compound & symmetry & theory & remark & mixing enthalpy with respect to Amm2 InGaAl2P4 and Amm2 InGaSb2P4 [meV/atom] \\
\hline
monoclinic AlGaInSbP4 & Pm & PET-OMat-S (machine-learned potential) & doubtful: the cell and its end members may not have kept one structure & 61.35 \\